DFT results

scission of surface-bound BH$_{2}$N(CH$_{3}$)$_{2}$ into surface-bound N(CH$_{3}$)$_{2}$ and BH$_{2}$ on Mo(321) / optB88-vdW//rev-vdW-DF2 (remark: not checked against measurements) / energy of reaction with all species adsorbed separately: -0.55 eV
scission of surface-bound RuO(OH) into surface-bound RuO and OH on Ru(0001) / r²SCAN+rVV10//rev-vdW-DF2 (remark: this method puts whole depositions too far uphill) / energy of reaction with all species adsorbed separately: 0.33 eV
the reaction SiCl* → Cl* + Si* on Ru/Si-terminated CsCl-type RuSi(110) / r²SCAN+rVV10//rev-vdW-DF2 (remark: not checked against measurements) / energy of reaction with all species adsorbed separately: 0.86 eV
(0001) surface of β-Si$_{3}$N$_{4}$ terminated by NH$_{2}$ (6.0 nm⁻²) and NH (6.0 nm⁻²), etch step (*N)2GeF2 + HF(g) + H2O(g) → (*N)GeF3···*NH + H2O(g) (HF adding across the Ge-N back bond, with H2O as the proton's relay; once the site has reacted with 1 HF; Ge in place of the reacting Si atom; the site also has a dative bond to *NH2), 1.50 nm² cell / RPBE//r²SCAN+rVV10 (remark: not checked against measurements) / net energy change from isolated reactants to isolated products: 0.13 eV / E(separated products) − E(separated reactants) at the best site found: -0.12 eV / reaction energy from separated reactants to adsorbed products: -0.14 eV / energy required to desorb the volatile reaction product: 0.27 eV
scission of surface-bound OCCHCO into surface-bound CHCO and CO on Co(0001) / optB88-vdW//rev-vdW-DF2 (remark: not checked against measurements) / energy of reaction with all species adsorbed separately: -0.73 eV
OH-terminated amorphous Al$_{2}$O$_{3}$ (7.2 OH nm⁻²), reaction O-H* + AlMe2(OiPr) → O-AlMe2* + iPrOH (AlMe2(OiPr) = isopropoxodimethylaluminium) at a full inhibitor layer of (dimethylamino)trimethylsilane (bound by SiMe3(NMe2) + H* → SiC3H9* + C2H7N; 2.7 per nm²), 1.11 nm² cell / r²SCAN+rVV10 (remark: not checked against measurements; one patch of a glass that a learned potential made; the slab has a lower form) / ΔE$_{rxn}$ (separated reactants → adsorbed products): -1.32 eV / E(separated products) − E(separated reactants): -0.29 eV
amidinate ligand loss from Al(N(CH$_{3}$)$_{2}$)2(Me-amd)* to give Al(N(CH$_{3}$)$_{2}$)2* and Me-amd* on Al/Rh-terminated RhAl(110), Me-amd: N,N'-dimethylacetamidinate / rev-vdW-DF2 (remark: this method puts whole depositions too far uphill) / energy of reaction with all species adsorbed separately: -0.10 eV
reaction CN* → C* + N* on Rh(111) precovered with 5.0 CH3C per nm², 1.01 nm² cell / rev-vdW-DF2 (remark: not checked against measurements) / energy of reaction with all species adsorbed separately: 0.03 eV
α-cristobalite SiO2(101) with 4.9 single silanols per nm², reaction O-H* + Ru(EtCp)2 → O-Ru(EtCp)* + EtCpH (Ru(EtCp)2 = bis(ethylcyclopentadienyl)ruthenium) at a full inhibitor layer of (dimethylamino)trimethylsilane (bound by SiMe3(NMe2) + H* → SiC3H9* + C2H7N; 2.5 per nm²), 1.63 nm² cell / ωB97M-V//r²SCAN+rVV10 (remark: not checked against measurements) / ΔE$_{rxn}$ (separated reactants → adsorbed products): 2.40 eV / E(separated products) − E(separated reactants): 2.46 eV
reaction AlH$_{3}$Cl* + ScCl$_{2}$* → AlH$_{2}$Cl* + ScHCl$_{2}$* on the Al/Sc-terminated Al$_{3}$Sc(111) surface / RPBE//rev-vdW-DF2 (remark: this method puts whole depositions too far uphill) / energy of reaction with all species adsorbed separately: -0.35 eV
dissociation of adsorbed CH$_{2}$OH into adsorbed CH$_{2}$ and OH on Si-terminated hexagonal MoSi$_{2}$(10$\bar{1}$1) / rev-vdW-DF2 (remark: not checked against measurements; the surface itself rearranges) / energy of reaction with all species adsorbed separately: -1.56 eV
Si$_{0.5}$Ge$_{0.5}$(100)-(2×1):H (1 H per dimer atom), reaction Mo(CO)6 → Mo(CO)5* + CO, 1.22 nm² cell / optB88-vdW//r²SCAN+rVV10 (remark: not checked against measurements; one random arrangement of the alloy) / ΔE$_{rxn}$ (separated reactants → adsorbed products): 0.11 eV / E(separated products) − E(separated reactants): 0.36 eV / byproduct desorption energy, E$_{des}$: 0.25 eV
*RuO$_{3}$(OH) → *RuO$_{3}$ + *OH on the Al-terminated (100) facet of RuAl / rev-vdW-DF2 (remark: this method puts whole depositions too far uphill) / energy of reaction with all species adsorbed separately: 0.02 eV
WOF$_{4}$* + Si* -> WOF$_{3}$* + SiF* on W (110) / r²SCAN+rVV10//rev-vdW-DF2 (remark: this method puts whole depositions too far uphill) / energy of reaction with all species adsorbed separately: -1.10 eV
OH-terminated amorphous HfO$_{2}$ (6.7 OH nm⁻²), reaction HfCl4 → HfCl3* + Cl* at a full inhibitor layer of butanethiol (bound by BuSH + OH* → C4H9S* + H2O; 3.3 per nm²), 1.19 nm² cell / optB88-vdW//r²SCAN+rVV10 (remark: not checked against measurements; one patch of a glass that a learned potential made) / ΔE$_{rxn}$ (separated reactants → adsorbed products): -0.83 eV
otherwise H-covered Si(001)-2×1 with rebonded SB steps, reaction PH2* + H* → PH* + H2(g) (elimination from an adsorbed fragment; the group's H leaves with the other site's H) at two neighbouring rebonded atoms at a step's foot (Si-PH2 and Si-H), 4.73 nm² cell / rev-vdW-DF2//r²SCAN+rVV10 (remark: not checked against measurements; its electronic state is in doubt; the path's product lies well above the lowest) / overall reaction energy, products separated: 2.32 eV / ΔE$_{rxn}$ (adsorbed products, before desorption): 2.28 eV / E$_{des}$ (product): 0.04 eV
amorphous-phase MgSiO$_{3}$, reaction Si-O + H2O → Si-OH + H-O of one molecule with one Si-O bond, at one 1.62 Å bond picked as typical, with the attacked Si bonded to 4 O, and the leaving O to 2 Si at an angle of 122° to the bond / r²SCAN+rVV10 (remark: this method missed its lab check on reaction energies; a learned potential made the glass; other bonds change too; the search is unsure in glasses with a metal; the attacked bond doesn't fully break) / reaction energy relative to the gas-phase molecule and the pristine glass (negative = exothermic): 0.69 eV
the reaction CH2CCH* → CH2C* + CH* on Si/Ti-terminated C54-TiSi2(131) (axes a < b < c) / RPBE//rev-vdW-DF2 (remark: not checked against measurements) / energy of reaction with all species adsorbed separately: -0.01 eV
elementary step CHC(O)CH$_{2}$O* + * → CH$_{2}$C(CH)O* + O* on Cu(111) / optB88-vdW//rev-vdW-DF2 (remark: not checked against measurements) / energy of reaction with all species adsorbed separately: 0.54 eV
surface reaction c-C6(ads) → chain-C6(ads) on TaSi$_{2}$(10$\bar{1}$2) with Si termination, chain-C6: a chain of bare carbon atoms, ring-C6: a ring of bare carbon atoms / r²SCAN+rVV10//rev-vdW-DF2 (remark: not checked against measurements; the surface itself rearranges) / energy of reaction with all species adsorbed separately: -1.05 eV
scission of surface-bound CH$_{2}$N(CH$_{2}$)NH$_{2}$ into surface-bound CH$_{2}$NCH$_{2}$ and NH$_{2}$ on Ir(111) / r²SCAN+rVV10//rev-vdW-DF2 (remark: not checked against measurements) / energy of reaction with all species adsorbed separately: -0.68 eV
bare TiN(100), reaction [C2H6N]* + Ru(PhEt)(Et-chd) → [C2H6N]Ru(PhEt)* + Et-chd (Ru(PhEt)(Et-chd) = (1-ethyl-1,4-cyclohexadiene)(ethylbenzene)ruthenium) at a full inhibitor layer of bis(dimethylamino)dimethylsilane (bound by SiMe2(NMe2)2 → SiC4H12N* + C2H6N*; 1.1 per nm²), less one molecule per cell,, 1.78 nm² cell / optB88-vdW//r²SCAN+rVV10 (remark: not checked against measurements) / E(separated products) − E(separated reactants): -0.25 eV